DFT results

[r²SCAN] ordered Cd0.75Zn0.25S0.25Se0.75 [P3m1]: computed smallest direct gap = 1.058 eV
[GGA-PBEsol] Al2S3 [Cm]: electron effective mass = 0.48 electron masses